DFT results

Q: What does ωB97X-D3(BJ) give for the gas-phase protonolysis TS for RhF6 + HI → RhF5I + HF (quartet path, step 2 of 2)?
A: The H-F distance (bond that the reaction forms) is 0.95 Å and the H-F Mayer bond order (bond that the reaction forms) is 0.89.

Task: estimate the ωB97X-V result for the WOF4 + SiH4 → WO(SiH3)F3 + HF silylation transition state in the gas phase (singlet path).
Answer: H-F distance (forming bond) 1.22 Å and H-F Mayer bond order (forming bond) 0.36

Q: What does ωB97X-D3(BJ) give for the protolysis transition state (NbF5 + (CH3)3CNH2 → Nb((CH3)3CNH)F4 + HF, gas phase) (singlet path)?
A: The H-F distance (forming bond) is 0.94 Å and the H-F Mayer bond order (forming bond) is 0.90.

Q: What does ωB97X-D3(BJ) give for the pre-reactive complex for the protonolysis reaction InF3 + HCl → InClF2 + HF in the gas phase (singlet)?
A: The H-F distance (bond that the reaction forms) is 2.10 Å and the H-F Mayer bond order (bond that the reaction forms) is 0.03.

Task: estimate the ωB97X-D3(BJ) result for the product complex for the gas-phase protonolysis reaction GaF3 + HI → GaF2I + HF (singlet).
Answer: H-F distance (bond that the reaction forms) 0.95 Å and H-F Mayer bond order (bond that the reaction forms) 0.87

Q: What does ωB97X-D3(BJ) give for the gas-phase protonolysis TS for InF3 + HCOOH → In(HCOO)F2 + HF (singlet path)?
A: The H-F distance (forming bond) is 0.96 Å and the H-F Mayer bond order (forming bond) is 0.86.

Q: What does ωB97X-D3(BJ) give for the pre-reactive complex in the gas-phase reaction of WF6 with (CH3)3CNH2 forming W((CH3)3CNH)F5 and HF (singlet)?
A: The H-F distance (bond that the reaction forms) is 2.25 Å and the H-F Mayer bond order (bond that the reaction forms) is 0.00.